Computed values

the Nb(111)/w-AlN(0001)/Nb(111) capacitor in short circuit (8 cation planes thick, bcc Nb strained to fit the film, abrupt single-domain model, at the interface that the polarization points toward) was studied in r2SCAN+rVV10 (remark: not checked against measurements; an electrode reconstructed; the film reconstructed here), where its interfacial N–Nb contact density (N in the film, Nb in the electrode) equals 5.1 per nm², its shortest contact distance between film N and electrode Nb atoms equals 2.56 angstrom, its average N(film)–Nb(electrode) bond length equals 2.57 angstrom, its interfacial Al–Nb contact density (Al in the film, Nb in the electrode) equals 25.7 per nm², its shortest contact distance between film Al and electrode Nb atoms equals 2.65 angstrom and its average Al(film)–Nb(electrode) bond length equals 2.90 angstrom.